First-principles data

## Hf2PdAg3 in P4mm, neutral Ag-on-Hf antisite (next to 9 Ag and 1 Pd), 24-atom cell, from the pure elements
optB88-vdW results
remark: doubtful: it includes the strain energy of another functional's geometry
ΔE_f: 0.4 eV

## Mg₄Au₃Ga in P4/mmm, tetragonal, neutral Au-on-Ga antisite defect, pure-element reservoirs, 32-atom supercell
DFT (r2SCAN) results
remark: doubtful
ΔE_f: -1.2 eV